* AuSn(10-10) [P6_3/mmc]/AlInN2(010) [Pmc2_1] [wurtzite (10-10)] stack: r²SCAN+rVV10 (remark: this method failed a lab check: work of separation) work of separation per unit area 1.86 J m-2
* YSi2(10-10) [P6/mmm]/RuSi(110) [P2_13] stack: r²SCAN+rVV10 (remark: this method failed a lab check: work of separation) work of separation per unit area 2.93 J m-2
* PtCoO2(0001) [R-3m]/Mg2Sn(111) [Fm-3m] stack: r²SCAN+rVV10 (remark: this method failed a lab check: work of separation) work of separation per unit area 3.58 J m-2
* Nb3Au(100) [Pm-3n]/C(100) [Fd-3m] stack: r²SCAN+rVV10 (remark: this method failed a lab check: work of separation) work of separation per unit area 5.25 J m-2
* Cmmm Nb5B6(010) on P42/nmc ZrO2(001): r²SCAN+rVV10 (remark: this method failed a lab check: work of separation) work of separation per unit area 2.61 J m-2
* TiW(100) [Fd-3m] [bcc (100)]/Pd(100) [Fm-3m] stack: r²SCAN+rVV10 work of separation per unit area 5.09 J m-2, shortest interfacial contact distance 2.32 Å, contact potential -1.13 eV
* Mo(110) on Hf-terminated orthorhombic perovskite-type SrHfO3(010): r²SCAN+rVV10 (remark: this method failed a lab check: a work of adhesion's change between two substrates) interface separation energy 1.71 J m-2, work of adhesion Wad (at most 2γ_metal) 1.71 J m-2, Young contact angle θY 120 °
* Zr3AlN(010) [Cmcm]/Nb2O5(001) [C2/c] stack: r²SCAN+rVV10 (remark: this method failed a lab check: work of separation) work of separation per unit area 3.21 J m-2